HSE06 on r2SCAN+rVV10 geometries run on non-polar orthorhombic (Pbcn) HfO2 with La on 12.5% of the cation sites and compensating vacancies on 3.12% of the O sites, with the dopants clustered on neighbouring sites, stress-free, Hf28La4O62 cell (remark: not checked against measurements; the polar phase is strongly distorted) finished: energy difference from the polar Pca2_1 phase, E − E(Pca2_1) = 28.5 meV per formula unit
HSE06 on r2SCAN+rVV10 geometries run on antipolar orthorhombic (Pbca) HfO2 with Se on 1.56% of the anion sites, stress-free, Hf32O63Se cell (remark: not checked against measurements) finished: energy difference from the polar Pca2_1 phase, E − E(Pca2_1) = -15.6 meV per formula unit
HSE06 on r2SCAN+rVV10 geometries run on monoclinic (P21/c) Hf0.5Zr0.5O2 with N on 1.56% of the anion sites and F on 1.56% of the anion sites, stress-free, one quasi-random Hf16Zr16O62NF cell (remark: not checked against measurements) finished: energy difference from the polar Pca2_1 phase, E − E(Pca2_1) = -68.7 meV per formula unit
r2SCAN run on ZrO2:La,Cl (P21/c monoclinic) with 6.25% cation-site La and 3.12% anion-site Cl, cell and ions relaxed to zero stress, single Zr30La2O62Cl2 SQS cell (remark: not checked against measurements) finished: energy difference from the polar Pca2_1 phase, E − E(Pca2_1) = -44.0 meV per formula unit
HSE06 on r2SCAN+rVV10 geometries run on non-polar orthorhombic (Pbcn) HfO2 with S on 1.56% of the anion sites, no applied stress or strain, modeled with a Hf32O63S cell (remark: not checked against measurements) finished: energy difference from the polar Pca2_1 phase, E − E(Pca2_1) = -21.1 meV per formula unit
r2SCAN+rVV10 run on tetragonal P42/nmc ZrO2 with Sc and W substituting 12.5% and 6.25% of the cations, respectively, cell and ions relaxed to zero stress, single Zr26Sc4W2O64 SQS cell (remark: this method missed its lab check) finished: energy difference from the polar Pca2_1 phase, E − E(Pca2_1) = -2.6 meV per formula unit
LDA run on tetragonal P42/nmc HfO2 with Ca and Ta substituting 6.25% and 12.5% of the cations, respectively, cell and ions relaxed to zero stress, single Hf26Ta4Ca2O64 SQS cell (remark: the same calculation in r2SCAN+rVV10 missed its lab check; the tetragonal cell is distorted, and is tetragonal only on average) finished: energy difference from the polar Pca2_1 phase, E − E(Pca2_1) = 40.6 meV per formula unit
PBEsol run on non-polar Pbcn phase of HfO2 with 6.25% of the cations replaced by Ho and 1.56% of the O sites vacant for charge compensation, cell and ions relaxed to zero stress, single Hf30Ho2O63 SQS cell (remark: not checked against measurements) finished: energy difference from the polar Pca2_1 phase, E − E(Pca2_1) = 86.0 meV per formula unit
HSE06 on r2SCAN+rVV10 geometries run on tetragonal P42/nmc HfO2 with Ca and W substituting 3.12% and 3.12% of the cations, respectively, cell and ions relaxed to zero stress, single Hf30CaWO64 SQS cell (remark: the same calculation in r2SCAN+rVV10 missed its lab check) finished: energy difference from the polar Pca2_1 phase, E − E(Pca2_1) = 50.0 meV per formula unit
r2SCAN+rVV10 run on Hf0.5Zr0.5O2 + 3.12 at.% Y + 3.12 at.% P (cation basis), orthorhombic Pbca, antipolar, cell and ions relaxed to zero stress, single Hf15Zr15YPO64 SQS cell (remark: not checked against measurements) finished: energy difference from the polar Pca2_1 phase, E − E(Pca2_1) = 1.0 meV per formula unit
PBEsol run on HfO2 + 3.12 at.% Sr + 6.25 at.% Nb (cation basis), orthorhombic Pbca, antipolar, cell and ions relaxed to zero stress, single Hf29Nb2SrO64 SQS cell (remark: not checked against measurements) finished: energy difference from the polar Pca2_1 phase, E − E(Pca2_1) = -17.0 meV per formula unit
LDA run on tetragonal (P42/nmc) ZrO2 with La on 3.12% of the cation sites, Sc on 3.12% of the cation sites and compensating vacancies on 1.56% of the O sites, stress-free, one quasi-random Zr30LaScO63 cell (remark: the same calculation in r2SCAN+rVV10 missed its lab check) finished: energy difference from the polar Pca2_1 phase, E − E(Pca2_1) = -11.1 meV per formula unit
LDA run on tetragonal (P42/nmc) phase of HfO2 doped with Tm on 12.5% of cation sites, with 3.12% of the O sites vacant for charge compensation, cell and ions relaxed to zero stress, single Hf28Tm4O62 SQS cell (remark: the same calculation in r2SCAN+rVV10 missed its lab check; the tetragonal cell is distorted, and is tetragonal only on average) finished: energy difference from the polar Pca2_1 phase, E − E(Pca2_1) = -22.1 meV per formula unit
LDA run on ZrO2 + 3.12 at.% Sr + 6.25 at.% Ta (cation basis), orthorhombic Pbca, antipolar, cell and ions relaxed to zero stress, single Zr29Ta2SrO64 SQS cell (remark: not checked against measurements) finished: energy difference from the polar Pca2_1 phase, E − E(Pca2_1) = -14.2 meV per formula unit
r2SCAN+rVV10 run on antipolar orthorhombic (Pbca) HfO2 with N on 3.12% of the anion sites and H on 3.12% of the anion sites, stress-free, Hf32O60N2H2 cell (remark: not checked against measurements) finished: energy difference from the polar Pca2_1 phase, E − E(Pca2_1) = -19.4 meV per formula unit
r2SCAN+rVV10 run on aluminum- and hydrogen-doped tetragonal Hf0.5Zr0.5O2 (space group P42/nmc) with Al on 6.25% of the cation sites and H on 3.12% of the anion sites, cell and ions relaxed to zero stress, single Hf15Zr15Al2O62H2 SQS cell (remark: this method missed its lab check; the tetragonal cell is distorted, and is tetragonal only on average) finished: energy difference from the polar Pca2_1 phase, E − E(Pca2_1) = 14.0 meV per formula unit
LDA run on yttrium- and hydrogen-doped tetragonal HfO2 (space group P42/nmc) with Y on 3.12% of the cation sites and H on 1.56% of the anion sites, cell and ions relaxed to zero stress, single Hf31YO63H SQS cell (remark: the same calculation in r2SCAN+rVV10 missed its lab check) finished: energy difference from the polar Pca2_1 phase, E − E(Pca2_1) = 62.1 meV per formula unit
HSE06 on r2SCAN+rVV10 geometries run on tetragonal P42/nmc Hf0.5Zr0.5O2 with Zn and W substituting 6.25% and 6.25% of the cations, respectively, cell and ions relaxed to zero stress, single Hf14Zr14Zn2W2O64 SQS cell (remark: the same calculation in r2SCAN+rVV10 missed its lab check) finished: energy difference from the polar Pca2_1 phase, E − E(Pca2_1) = 19.4 meV per formula unit
r2SCAN run on HfO2 + 3.12 at.% Ba + 6.25 at.% Nb (cation basis), orthorhombic Pbca, antipolar, cell and ions relaxed to zero stress, single Hf29Nb2BaO64 SQS cell (remark: not checked against measurements) finished: energy difference from the polar Pca2_1 phase, E − E(Pca2_1) = -16.3 meV per formula unit
LDA run on antipolar orthorhombic (Pbca) ZrO2 where La occupies 6.25% of the cation sites and the O sublattice has 1.56% compensating and 3.12% uncompensated vacancies, cell and ions relaxed to zero stress, single Zr30La2O61 SQS cell (remark: not checked against measurements) finished: energy difference from the polar Pca2_1 phase, E − E(Pca2_1) = -9.4 meV per formula unit
r2SCAN run on Hf0.5Zr0.5O2 in the monoclinic P21/c structure, Si content 3.12% of cation sites, uncompensated oxygen-vacancy content 3.12% of oxygen sites, cell and ions relaxed to zero stress, single Zr16Hf15SiO62 SQS cell (remark: not checked against measurements) finished: energy difference from the polar Pca2_1 phase, E − E(Pca2_1) = -36.2 meV per formula unit
PBEsol run on antipolar orthorhombic (Pbca) HfO2 with Y on 6.25% of the cation sites, Gd on 6.25% of the cation sites and compensating vacancies on 3.12% of the O sites, stress-free, one quasi-random Hf28Y2Gd2O62 cell (remark: not checked against measurements) finished: energy difference from the polar Pca2_1 phase, E − E(Pca2_1) = -2.5 meV per formula unit
r2SCAN run on m-ZrO2 (P21/c) with 3.12% N and 3.12% F on the anion sublattice, no applied stress or strain, modeled with a Zr32O60N2F2 cell (remark: not checked against measurements) finished: energy difference from the polar Pca2_1 phase, E − E(Pca2_1) = -56.8 meV per formula unit
LDA run on La-W co-doped m-Hf0.5Zr0.5O2 (P21/c), 6.25 cat% La and 3.12 cat% W, cell and ions relaxed to zero stress, single Zr15Hf14La2WO64 SQS cell (remark: not checked against measurements) finished: energy difference from the polar Pca2_1 phase, E − E(Pca2_1) = -22.2 meV per formula unit